DFT results

r2SCAN run on monoclinic tetraboron carbide (B4C) (Cm), (201) surface (remark: may be polar) finished: surface energy = 3.62 J/m²
r2SCAN run on tetragonal MgMnGe (P4/nmm) finished: formation energy = -0.30 eV per atom